Simulation summary

YAgMg [P31m], neutral Mg-on-Ag antisite, 27-atom cell, from the pure elements; r²SCAN+D3(BJ)-ATM (remark: doubtful: it includes the strain energy of another functional's geometry); ΔE_f 0.14 eV